Computed values

Compound, Symmetry, Case, Functional, Formation energy [eV]
monoclinic Ag6Zn6Sn, C2/m, "point defect V_{Ag}^{0} (site 1 of 3), 26-atom host supercell, chemical potentials taken from the elemental phases", r2SCAN+SOC, 0.60